DFT results

At the DFT (r2SCAN) level, Li5Cu4P6 (space group Immm, No. 71) shows a volume of 14 Å3/atom.